Computed values

formula  system  functional  remark  CQ(⁷⁵As) [MHz]  site spin magnetisation (Voronoi-cell integration) [electrons]
ZB gallium arsenide  sulfur incorporated on the arsenic sublattice complexed with hydrogen in an interstitial position, charge +1, spin 1/2, about C3v symmetry, nucleus: As with 4 Ga at 2.42 to 2.46 Å, 3.64 Å from the atom with the most spin, mean of 3 alike  DD-PBE0 on HSE06 geometries  this charge is never the stable one  11.5  0.006